First-principles data

Formula; Space group; Theory; Result
Ag3SbI2F6; C2/m, monoclinic; r²SCAN shifted to the HSE06 gap; "n(0) 1.87; high-frequency dielectric constant 3.49; n at 589 nm 1.92; birefringence Δn at long wavelengths 0.120; refractive-index anisotropy at 589 nm 0.135; Abbe number Vd 21"
K-Zn-Sn compound K2ZnSn; Cmcm, orthorhombic; r²SCAN shifted to the HSE06 gap; "n(0) 3.14; high-frequency dielectric constant 9.89; n at 589 nm 4.53; birefringence Δn at long wavelengths 0.702; refractive-index anisotropy at 589 nm 1.573; lowest photon energy with direct absorption coefficient α_dir ≥ 1 μm⁻¹ 0.97 eV"
barium strontium molybdenum nitride (Ba7Sr5Mo4N16); P2_1, monoclinic; r²SCAN shifted to the HSE06 gap; "n(0) 2.33; high-frequency dielectric constant 5.42; n at 589 nm 2.46; birefringence Δn at long wavelengths 0.032; refractive-index anisotropy at 589 nm 0.039; Abbe number Vd 12"
Ba2SiSe3S; P2_1/m, monoclinic; r²SCAN+rVV10 shifted to the HSE06 gap; "n(0) 2.28; high-frequency dielectric constant 5.22; n at 589 nm 2.39; birefringence Δn at long wavelengths 0.047; refractive-index anisotropy at 589 nm 0.054; Abbe number Vd 16"
RbH3Cl4; R-3c, rhombohedral; r²SCAN shifted to the HSE06 gap; "n(0) 1.57; high-frequency dielectric constant 2.47; n at 589 nm 1.59; birefringence Δn at long wavelengths 0.116; refractive-index anisotropy at 589 nm 0.123; Abbe number Vd 49"
MgTi2O4; I41/a; r²SCAN+U shifted to the HSE06 gap; "n(0) 2.09; high-frequency dielectric constant 4.36; n at 589 nm 2.28; birefringence Δn at long wavelengths 0.015; refractive-index anisotropy at 589 nm 0.081; lowest photon energy with direct absorption coefficient α_dir ≥ 1 μm⁻¹ 2.47 eV"
C6H6KNaO7; P-1; r²SCAN+rVV10 shifted to the HSE06 gap; "n(0) 1.56; high-frequency dielectric constant 2.45; n at 589 nm 1.58; birefringence Δn at long wavelengths 0.073; refractive-index anisotropy at 589 nm 0.077; Abbe number Vd 64"
cesium bismuth mercury chloride (CsBiHgCl6); P312, trigonal; r²SCAN shifted to the HSE06 gap+SOC; "n(0) 1.84; high-frequency dielectric constant 3.37; n at 589 nm 1.90; birefringence Δn at long wavelengths 0.017; refractive-index anisotropy at 589 nm 0.023; Abbe number Vd 18"
TlPm(SO4)2; C2/m, monoclinic; r²SCAN shifted to the HSE06 gap; "n(0) 1.64; high-frequency dielectric constant 2.67; n at 589 nm 1.65; birefringence Δn at long wavelengths 0.028; refractive-index anisotropy at 589 nm 0.029; Abbe number Vd 51"
Cr3TeI7; P3m1, trigonal; r²SCAN+U+rVV10 shifted to the HSE06 gap; "n(0) 2.69; high-frequency dielectric constant 7.25; n at 589 nm 3.31; birefringence Δn at long wavelengths 0.142; refractive-index anisotropy at 589 nm 0.066; lowest photon energy with direct absorption coefficient α_dir ≥ 1 μm⁻¹ 1.70 eV"
potassium gadolinium phosphide (K3GdP2); Ibam, orthorhombic; r²SCAN+rVV10 shifted to the HSE06 gap; "n(0) 2.31; high-frequency dielectric constant 5.36; n at 589 nm 2.75; birefringence Δn at long wavelengths 0.185; refractive-index anisotropy at 589 nm 0.264; lowest photon energy with direct absorption coefficient α_dir ≥ 1 μm⁻¹ 2.16 eV"
K-Na-Au-Bi compound KNa3Au2Bi2; Pm, monoclinic; r²SCAN+rVV10 shifted to the HSE06 gap; "n(0) 3.83; high-frequency dielectric constant 14.7; n at 589 nm 3.39; birefringence Δn at long wavelengths 1.587; refractive-index anisotropy at 589 nm 1.138; lowest photon energy with direct absorption coefficient α_dir ≥ 1 μm⁻¹ 1.03 eV"
silver mercury ruthenium fluoride (Ag2HgRuF8); P2/m, monoclinic; r²SCAN shifted to the HSE06 gap; "n(0) 1.80; high-frequency dielectric constant 3.22; n at 589 nm 1.89; birefringence Δn at long wavelengths 0.178; refractive-index anisotropy at 589 nm 0.262; lowest photon energy with direct absorption coefficient α_dir ≥ 1 μm⁻¹ 2.47 eV"
PaOCl; R-3m; r²SCAN+rVV10 shifted to the HSE06 gap; "n(0) 3.34; high-frequency dielectric constant 11.2; n at 589 nm 2.73; birefringence Δn at long wavelengths 0.631; refractive-index anisotropy at 589 nm 0.723; lowest photon energy with direct absorption coefficient α_dir ≥ 1 μm⁻¹ 1.22 eV"
CuZrF6·4H2O; P2_1/c, monoclinic; r²SCAN+rVV10 shifted to the HSE06 gap; "n(0) 1.45; high-frequency dielectric constant 2.10; n at 589 nm 1.45; birefringence Δn at long wavelengths 0.037; refractive-index anisotropy at 589 nm 0.038; Abbe number Vd 95"
Sc2Se2S; Immm, orthorhombic; r²SCAN shifted to the HSE06 gap; "n(0) 2.81; high-frequency dielectric constant 7.88; n at 589 nm 3.22; birefringence Δn at long wavelengths 0.116; refractive-index anisotropy at 589 nm 0.104; lowest photon energy with direct absorption coefficient α_dir ≥ 1 μm⁻¹ 1.90 eV"
Cu4HfSe4; I-42m; r²SCAN shifted to the HSE06 gap; "n(0) 2.74; high-frequency dielectric constant 7.53; n at 589 nm 3.01; birefringence Δn at long wavelengths 0.013; refractive-index anisotropy at 589 nm 0.012; lowest photon energy with direct absorption coefficient α_dir ≥ 1 μm⁻¹ 2.46 eV"
bismuth cobalt iron oxide (Bi4CoFe3O12); P1, triclinic; r²SCAN+U shifted to the HSE06 gap; "n(0) 2.33; high-frequency dielectric constant 5.41; n at 589 nm 2.44; birefringence Δn at long wavelengths 0.103; refractive-index anisotropy at 589 nm 0.126; Abbe number Vd 15"
Ba3CaRhO6; R-3c; r²SCAN shifted to the HSE06 gap; "n(0) 2.24; high-frequency dielectric constant 5.02; n at 589 nm 1.65; birefringence Δn at long wavelengths 0.159; refractive-index anisotropy at 589 nm 0.520; lowest photon energy with direct absorption coefficient α_dir ≥ 1 μm⁻¹ 1.67 eV"
sodium europium molybdenum oxide (NaEuMo2O8); I-4, tetragonal; r²SCAN shifted to the HSE06 gap; "n(0) 2.03; high-frequency dielectric constant 4.13; n at 589 nm 2.09; birefringence Δn at long wavelengths 0.057; refractive-index anisotropy at 589 nm 0.067; Abbe number Vd 19"
gallium aluminum vanadium oxide (Ga2AlVO6); C2/c, monoclinic; r²SCAN+U shifted to the HSE06 gap; "n(0) 1.88; high-frequency dielectric constant 3.52; n at 589 nm 1.91; birefringence Δn at long wavelengths 0.070; refractive-index anisotropy at 589 nm 0.076; Abbe number Vd 42"
lanthanum indium oxide (LaInO3); Imma, orthorhombic; r²SCAN shifted to the HSE06 gap; "n(0) 2.05; high-frequency dielectric constant 4.19; n at 589 nm 2.09; birefringence Δn at long wavelengths 0.070; refractive-index anisotropy at 589 nm 0.074; Abbe number Vd 34"
scandium telluride (Sc2Te3); Fdd2, orthorhombic; r²SCAN+rVV10 shifted to the HSE06 gap; "n(0) 3.45; high-frequency dielectric constant 11.9; n at 589 nm 3.61; birefringence Δn at long wavelengths 0.544; refractive-index anisotropy at 589 nm 0.769; lowest photon energy with direct absorption coefficient α_dir ≥ 1 μm⁻¹ 0.99 eV"
rubidium lithium cadmium fluoride (RbLi2Cd2F7); I4/mmm, tetragonal; r²SCAN shifted to the HSE06 gap; "n(0) 1.48; high-frequency dielectric constant 2.18; n at 589 nm 1.49; birefringence Δn at long wavelengths 0.000; refractive-index anisotropy at 589 nm 0.000; Abbe number Vd 77"
Ba2Cu2Te4O11Br2; P-1, triclinic; r²SCAN shifted to the HSE06 gap; "n(0) 2.01; high-frequency dielectric constant 4.02; n at 589 nm 2.07; birefringence Δn at long wavelengths 0.178; refractive-index anisotropy at 589 nm 0.221; Abbe number Vd 20"
strontium arsenide (SrAs2); P2_1/c, monoclinic; r²SCAN+rVV10 shifted to the HSE06 gap; "n(0) 3.18; high-frequency dielectric constant 10.1; n at 589 nm 3.71; birefringence Δn at long wavelengths 0.515; refractive-index anisotropy at 589 nm 0.635; lowest photon energy with direct absorption coefficient α_dir ≥ 1 μm⁻¹ 1.46 eV"
Rb3KMg2Cl8; P-3m1; r²SCAN+rVV10 shifted to the HSE06 gap; "n(0) 1.55; high-frequency dielectric constant 2.40; n at 589 nm 1.57; birefringence Δn at long wavelengths 0.022; refractive-index anisotropy at 589 nm 0.023; Abbe number Vd 50"
potassium strontium manganese oxide (KSrMnO4); P2_12_12_1, orthorhombic; r²SCAN+U shifted to the HSE06 gap; "n(0) 1.90; high-frequency dielectric constant 3.60; n at 589 nm 1.96; birefringence Δn at long wavelengths 0.021; refractive-index anisotropy at 589 nm 0.028; Abbe number Vd 20"
Rb3AsF6; R3; r²SCAN shifted to the HSE06 gap; "n(0) 1.51; high-frequency dielectric constant 2.28; n at 589 nm 1.53; birefringence Δn at long wavelengths 0.030; refractive-index anisotropy at 589 nm 0.033; Abbe number Vd 50"
Mn5Nb(PO4)6; P1, triclinic; r²SCAN+U shifted to the HSE06 gap; "n(0) 1.80; high-frequency dielectric constant 3.23; n at 589 nm 1.85; birefringence Δn at long wavelengths 0.087; refractive-index anisotropy at 589 nm 0.102; Abbe number Vd 14"
NaGeO(AsO4); C2/c; r²SCAN shifted to the HSE06 gap; "n(0) 1.79; high-frequency dielectric constant 3.20; n at 589 nm 1.81; birefringence Δn at long wavelengths 0.048; refractive-index anisotropy at 589 nm 0.051; Abbe number Vd 45"
WTeO6; P2_1/c, monoclinic; r²SCAN shifted to the HSE06 gap; "n(0) 2.22; high-frequency dielectric constant 4.95; n at 589 nm 2.32; birefringence Δn at long wavelengths 0.017; refractive-index anisotropy at 589 nm 0.022; Abbe number Vd 18"